The (111) surface of LaB6 in Pm-3m (9.5 Å film) was studied in r2SCAN+rVV10, where its calculated band gap equals 0.0 eV. monoclinic AlAs<sub>3</sub>Ga<sub>3</sub>Sb in Cm was studied in HSE06@PBE, where its calculated band gap equals 1.0 eV. rutile O<sub>2</sub>Sn was studied in PBEsol+D3(BJ), where its calculated band gap equals 0.9 eV. Experiment gives it a band gap of 3.6 eV (tetragonal). tetragonal FeGaNNi<sub>2</sub> in P4/mmm was studied in GGA-PBE, where its calculated band gap equals 0.0 eV.